Simulation summary

Within PBEsol on HSE06 geometries, the Zn_Al–Y_Al pair in AlN (charge +1, spin 1, about C1 symmetry, nucleus: Al with 4 N at 1.87 to 1.91 Å, 4.61 Å from the atom with the most spin) (remark: the isotropic part lacks core polarization) is found to have an a_iso(²⁷Al) of -7.47 MHz and a ²⁷Al dipolar hyperfine coupling b (A∥ = a_iso + 2b) of 0.33 MHz.
Within PBEsol on HSE06 geometries, the Y_Al–Mg_Al pair in sapphire (Al2O3) (charge 0, spin 1/2, about C1 symmetry, nucleus: Al with 6 O at 1.85 to 1.96 Å, 1.96 Å from the atom with the most spin) (remark: the isotropic part lacks core polarization) is found to have an a_iso(²⁷Al) of -8.81 MHz and a ²⁷Al dipolar hyperfine coupling b (A∥ = a_iso + 2b) of 1.49 MHz.